Computed values

We ran HSE06 at r²SCAN's lattice on a vacancy–H defect pair (V_Hf–H_i) in ferroelectric orthorhombic HfO2 (charge -3, C1 symmetry, local vibrational mode: the highest of 2, mainly a stretch of O-H) and found that its harmonic wavenumber is 3779 cm-1. When the reaction Si-CH3 + H2 → Si-H + CH4 of one molecule with one Si-CH3 bond in a-SiC:H with 42 at.% H (modeled as Si40C44H60) (at one 1.88 Å bond picked for a low transition state and for a low product, with the attacked Si bonded to 2 C and 2 Si, and the leaving C to 3 H and 1 Si at angles of 108°, 109° and 114° to the bond, in the product) is calculated with r²SCAN+rVV10 (remark: the glass is a bond-switching model), the Bader charge of the attacked Si is 1.37 e and the Bader charge of the molecule's attacking H is -0.65 e. We ran r²SCAN+rVV10 on rev-vdW-DF2 geometries on an ordered monolayer of the sulfonic acid C4H10O3S (R-SO3H → RSO3* + ½ H2, R = butyl) on bare Mo(110) surface (grafting density 3.58 molecules/nm², 1 per simulation cell) (remark: this kind of calculation missed its lab check; such changes were mostly too negative) and found that its change in work function on coating is -2.76 eV. We ran scalar-relativistic PBE0 on an isolated pair of neutral Cd and Re atoms (lowest electronic state found, relative to the separate atoms) (remark: not checked against measurements; lacks spin-orbit coupling, which matters here) and found that its interaction energy (1.1 Å apart) is 170.9 eV, its interaction energy (1.2 Å apart) is 111.5 eV, its interaction energy (1.3 Å apart) is 74.05 eV, its interaction energy (1.4 Å apart) is 50.00 eV, its interaction energy (1.5 Å apart) is 34.17 eV and its interaction energy (1.6 Å apart) is 23.28 eV. We ran DFT (r2SCAN) on an O vacancy (charge +1; the missing O was bonded to 1 Ga and 2 Zn; nearest metals Ga at 1.8 Å, Zn at 2.1 Å, Zn at 2.1 Å, Zn at 3.2 Å and Zn at 3.5 Å) in amorphous InGaZnO4 (cooled at 3 K/ps) (remark: not checked against measurements; a learned potential made the glass; this form is never the stable one in HSE06) and found that its standard deviation of the whole ESR pattern from In, Ga and H hyperfine splittings is 89.1 mT, its standard deviation of the whole ESR pattern from In, Ga and H hyperfine splittings (without the nucleus that adds most) is 10.9 mT and its participation ratio of the spin (as a share of a cell of about 170 atoms) is 0.035. We ran r²SCAN ΔSCF on r²SCAN+rVV10 geometries on a C atom (in C6H18HfN3; bonded to 3 H and N; C-N 1.47 Å; one of 5 alike) of the adsorbed product of the step Hf(NMe2)4 → Hf(NMe2)3* + NMe2* on clean Rh(111) surface (surface concentration Γ = 1.01 nm⁻²) (remark: not checked against measurements; the product may have lower forms) and found that its core-level C 1s binding-energy shift (relative to C bonded to 3 H and N in gaseous Hf(NMe2)4, after adding the adsorbate-free surface's work function) is -0.47 eV, its initial-state part of the C 1s shift (relative to C bonded to 3 H and N in gaseous Hf(NMe2)4, after adding the adsorbate-free surface's work function) is 1.91 eV and its final-state (screening) part of the C 1s shift (relative to C bonded to 3 H and N in gaseous Hf(NMe2)4, after adding the adsorbate-free surface's work function) is -2.38 eV. When the etch step (*O)3Si(OH) + COF2(g) → (*O)3SiF + COF(OH)(g) (COF2 replacing OH) on amorphous SiO2 with 4.1 OH per nm² (at a site where one Si atom starts bonded to O at 1.59, O at 1.61, O at 1.64, O at 1.65 Å, 1.45 nm² cell) is calculated with rev-vdW-DF2//r²SCAN+rVV10 (remark: r2SCAN+rVV10 missed its lab check on barriers; one patch of a glass that a learned potential made; one site of one small amorphous model; the surface is metastable, as it has a lower form), the activation barrier (from the adsorbed state) is 1.31 eV, the transition-state energy (relative to the separated reactants) is 0.91 eV and the reverse barrier (from the adsorbed products) is 1.94 eV. When W-for-Al substitution at the (101)[010] symmetric tilt grain boundary in the θ phase CuAl2 (1 solute atom per 0.92 nm²) is calculated with RPBE (remark: not checked against measurements; a lower structure of the clean boundary exists), the Rice-Wang change in the work of separation per solute atom (negative if embrittling) (solute at its most stable site on either fracture surface) is 0.27 eV. When the reaction O-H* + HfCl4 → O-HfCl3* + HCl (first ligand exchange) on hydroxylated α-Al2O3(0001) surface (15.3 bridging OH nm⁻²) (cell cross-section 1.37 nm² parallel to the surface) is calculated with transition-state theory on rev-vdW-DF2//r²SCAN+rVV10 (remark: r2SCAN+rVV10 missed its lab check on barriers), the log10 of the rate constant of crossing the barrier in s⁻¹ (from the adsorbed state, 100 °C) is 1.3, the log10 of the rate constant of crossing the barrier in s⁻¹ (from the adsorbed state, 200 °C) is 3.8, the log10 of the rate constant of crossing the barrier in s⁻¹ (from the adsorbed state, 300 °C) is 5.5 and the log10 of the rate constant of crossing the barrier in s⁻¹ (from the adsorbed state, 400 °C) is 6.6. We ran HSE06 on r²SCAN geometries on an O atom (bonded to 1 In, 2 Ga and 1 Zn at 1.85 to 2.33 Å) in amorphous In-Ga-Zn oxide (In:Ga:Zn = 2:2:1) (defect-free, quenched sample 1) (remark: such values missed their lab check; a learned potential made the glass) and found that its quadrupole coupling C_Q of ¹⁷O is 3.92 MHz. When Sn-doped GaAs (F-43m, 6.9×10²⁰ cm⁻³, 3.12% of Ga sites substituted) (periodic dopants in the neutral charge state, lattice vectors of the r2SCAN-relaxed undoped host, spin-orbit effects omitted) is calculated with TASK on r²SCAN geometries (remark: the same calculation in HSE06 missed its lab check; the sampled k-points may miss some valleys), the rise of the absorption edge (undoped host with as many electrons in jellium) is 0.710 eV, the optical effective mass (undoped host with as many electrons in jellium) is 0.208 m_e and the unscreened plasma energy (undoped host with as many electrons in jellium) is 2.13 eV. When a N–H defect pair (N_O–H_i) in monoclinic ZrO2 (space group P21/c) (charge +1, spin 1/2, on the O site with 3 Zr at a mean 2.09 Å, about C1 symmetry, nucleus: Zr with 6 O at 2.10 to 2.22 Å, 1 N at 2.22 Å and 1 H at 2.38 Å, 2.22 Å from the atom with the most spin) is calculated with PBEsol on HSE06 geometries (remark: this charge is never the stable one), the net spin on the atom (in its Voronoi cell) is -0.002 electrons.